Crystal  Space group  Theory  Enthalpy of formation [eV/atom]
NiMnCoFe  Pmmm, no. 47  PBEsol  0.04